Calculated properties

crystal  space group  case  theory  remark  result  experimental value
Y3FeNi2  P4/mmm  -  HSE06 hybrid DFT  -  density of electronic states g(E) within roughly 0.2 eV on either side of the Fermi level 0.376 states/eV per atom  -
fcc copper  -  -  r2SCAN meta-GGA  -  density of electronic states g(E) within roughly 0.2 eV on either side of the Fermi level 0.283 states/eV per atom; Fermi-surface average of vF 11.51 10⁵ m/s; Hill-averaged shear modulus GH 56.88 GPa; VRH Young's modulus 152.7 GPa; C11 199.5 GPa; C12 142.3 GPa  shear modulus 47 GPa (298 K), Young's modulus 124 GPa (wire), C11 168 GPa (single crystal, 300 K), C12 121 GPa (single crystal, 300 K)
rhombohedral tantalum(IV) selenide (TaSe2)  #166  -2.25% axial strain along [11-20] at fixed cross-section  N12  -  density of electronic states g(E) within roughly 0.2 eV on either side of the Fermi level 0.536 states/eV per atom; Fermi-surface average of vF 5.100 10⁵ m/s  -
rhombohedral In2Al3N4As  #160  -  r2SCAN meta-GGA  -  density of electronic states g(E) within roughly 0.2 eV on either side of the Fermi level 0.106 states/eV per atom  -
hexagonal PtPd5  #187  at the lattice parameters of PtAg5  LDA (VWN)  -  density of electronic states g(E) within roughly 0.2 eV on either side of the Fermi level 2.680 states/eV per atom  -
L21 HfNi2Al  -  -  r2SCAN meta-GGA  -  density of electronic states g(E) within roughly 0.2 eV on either side of the Fermi level 0.679 states/eV per atom; Fermi-surface average of vF 3.946 10⁵ m/s; unscreened plasma energy averaged over polarisation directions 4.730 eV; direction-averaged ρλ 9.667 10⁻¹⁶ Ω m²  -
cubic Ti3TaO  #221  -  r2SCAN meta-GGA  -  density of electronic states g(E) within roughly 0.2 eV on either side of the Fermi level 0.535 states/eV per atom  -
cubic Ir7Cu  #225  -  r2SCAN meta-GGA  doubtful  density of electronic states g(E) within roughly 0.2 eV on either side of the Fermi level 1.280 states/eV per atom  -